r²SCAN+U predicts that Fe9 Li7 O16 (space group P222) has a density of 4.59 g/cm³ and an energy above competing phases of 13 meV/atom.
HSEsol gives As1 Cs1 Zn1 (space group P6$_{3}$/mmc) a theoretical band gap of 1.1 eV.